Calculated properties

non-crystalline InGaZnO4 formed by cooling at 270 kelvin per picosecond, Ga atom (neighbours O at 1.78, 1.86 and 1.90 Å; H at 1.60 Å; nearest metal Zn at 3.02 Å; 1.6 Å from the defect) at an O vacancy holding one H (charge +1; as H on metal; the missing O was bonded to 2 In and 2 Ga; nearest metals Ga at 1.9 Å, In at 2.2 Å, Ga at 2.6 Å, In at 2.8 Å and In at 3.5 Å) by r²SCAN (remark: not checked against measurements; a learned potential made the glass; without the cell's charged background, about 0.2 eV higher per unit of positive charge; with the core hole its sign may differ) => Ga 1s BE shift (initial state only) vs. mean Ga BE of the defect-free film -0.33 eV, initial-state Ga 1s core-level binding energy shift relative to the same atom in the defect-free structure -0.13 eV